First-principles data

formula & space group & measured & functional & density [g/cm³] \\
\hline
rock salt lead(II) telluride & Fm-3m, #225 & density 8.1 g/cm³ & LAK & 7.35 \\